{"compound": "P4/mbm Hf3Si2(110) on Pbcm PbO(100)", "method": "r²SCAN+rVV10", "remark": "this method failed a lab check: work of separation", "work of separation [J/m²]": 1.58}
{"compound": "NbO on InAs(001)", "method": "r²SCAN with HSE06 band edges", "remark": "this method failed its lab check", "electron barrier [eV]": -0.37, "hole barrier [eV]": 0.62}
{"compound": "Pd(111) on NbN(110) (rock salt structure)", "method": "r²SCAN+rVV10", "spacing [Å]": 2.03}
{"compound": "Lu3Si5 on top of Si(110)", "method": "r²SCAN", "interface energy [J/m²]": 0.79}
{"compound": "Si(110) deposited on Si3Ge(112) [diamond structure (110)]", "method": "r²SCAN+rVV10", "remark": "not checked against measurements", "valence offset (film less substrate) [eV]": -0.25, "conduction offset (film less substrate) [eV]": 0.04, "measured": "the interface of Si with Si0.75Ge0.25: valence band offset 180 meV (Si0.75Ge0.25's edge is the higher, film, strained, on unstrained Si (y = 0), error 60 meV, in situ x-ray photoemission), conduction band offset 0 eV (in size, film, strained, on unstrained Si (y = 0), error 60 meV, in situ x-ray photoemission)"}
{"compound": "Sb(0001) on LaScO3(100) (orthorhombic perovskite structure)", "method": "r²SCAN+rVV10", "spacing [Å]": 2.59}
{"compound": "Pd(111)–MgF2(110) (rutile structure) interface", "method": "r²SCAN+rVV10 with HSE06 band edges", "electron barrier [eV]": 3.56}
{"compound": "junction between In0.125Al0.5Ga0.375As and In0.375Ga0.625P on GaAs0.9375Sb0.0625(001)", "method": "HSE06 with spin–orbit coupling", "electron barrier from the first layer into the second [eV]": -0.118, "hole barrier from the first layer into the second [eV]": 0.167, "calculated first layer's gap [eV]": 1.831, "calculated second layer's gap [eV]": 1.881}